[r²SCAN] hexagonal SrKSb(10-10) surface (P63/mmc), t_film = 10.0 Å: surface energy per unit area = 0.92 J/m^2
[GAM] ZrSnS4, Bi substituting for Sn in a sheet, 1 in 6: workfunction = 6.62 eV
[r²SCAN] delafossite InAgO2 (R-3m), Al substituting for Ag, 1 out of 16: lattice parameter along the a axis = 3.294 Å, c lattice constant = 18.88 Å, average nearest-neighbor distance at the 2-coordinate dopant site = 1.799 Å, change in cell volume per atom = 0.160 %
[r²SCAN] orthorhombic Sn2Ta(010) surface (Fddd), t_film = 7.3 Å: density of states within about 0.2 eV of the Fermi energy = 0.528 states/eV per atom